Computed values

amorphous SiO2 with 4.1 OH per nm², reaction O-H* + (O)2SiHCl* → (O)3SiH* + HCl (later ligand exchange; following O-H* + SiHCl3 → O-SiHCl2* + HCl and then O-H* + O-SiHCl2* → (O)2SiHCl* + HCl; the grafted Si is bonded to two O of the surface), 1.45 nm² cell
functional: transition-state theory on rev-vdW-DF2//r2SCAN+rVV10
remark: r2SCAN+rVV10 missed its lab check on barriers; may be largely strain; one patch of a glass that a learned potential made
base-10 logarithm of the barrier-crossing rate constant in s⁻¹ at 100 °C: -13.0
base-10 logarithm of the barrier-crossing rate constant in s⁻¹ at 200 °C: -7.7
base-10 logarithm of the barrier-crossing rate constant in s⁻¹ at 300 °C: -4.2
base-10 logarithm of the barrier-crossing rate constant in s⁻¹ at 400 °C: -1.7

otherwise clean 1 ML Ge/Si(001)-(2×1), reaction GeH3* → GeH2* + H* (decomposition of an adsorbed fragment; the group's H moves to a surface Ge atom that is three or more bonds from its site, and its Ge atom bonds to a surface Ge atom that is two bonds from its site) at the two atoms of one dimer (Ge-GeH3 and Ge-H), 2.36 nm² surface cell
functional: transition-state theory on r2SCAN+rVV10
remark: this method missed its lab check on barriers; a state with two lone dangling bonds may have a lower, spin-polarized form
base-10 logarithm of the barrier-crossing rate constant in s⁻¹ at 400 °C: 3.7
base-10 logarithm of the barrier-crossing rate constant in s⁻¹ at 600 °C: 5.6
base-10 logarithm of the barrier-crossing rate constant in s⁻¹ at 800 °C: 6.8
base-10 logarithm of the barrier-crossing rate constant in s⁻¹ at 1000 °C: 7.6

H-terminated Si(110), reaction SnCl2(g) + H* → SnHCl2* (insertion in a surface bond) at a surface Si atom, 1.25 nm² supercell
functional: transition-state theory on HSE06-D3(BJ)//r2SCAN+rVV10
remark: not checked against measurements
log10 k for the surface reaction of the adsorbed reactant (k in s⁻¹, 800 °C): 4.8
log10 k for the surface reaction of the adsorbed reactant (k in s⁻¹, 1000 °C): 6.0